compound & system & method & remark & ¹⁷O isotropic hyperfine coupling constant [MHz] & smallest-magnitude ¹⁷O A-tensor principal component [MHz] & principal ¹⁷O hyperfine coupling constant of intermediate magnitude [MHz] & principal value of A(¹⁷O) with the largest magnitude [MHz] \\
\hline
low-density a-InGaZnO$_{4}$ (ρ = 5.24 g/cm³) & O atom (neighbours Zn at 1.93 Å (which has 4 O), Zn at 2.09 Å (4 O), In at 2.14 Å (5 O), In at 2.17 Å (5 O); 2.39 Å from the defect) at interstitial H (charge 0; as H on metal; nearest metals Zn at 1.7 Å, Zn at 2.3 Å, Zn at 2.9 Å, Ga at 3.1 Å and In at 3.4 Å) & r²SCAN & a learned potential made the glass; this form is never the stable one in HSE06 & -41.6 & -24.5 & -24.8 & -75.6 \\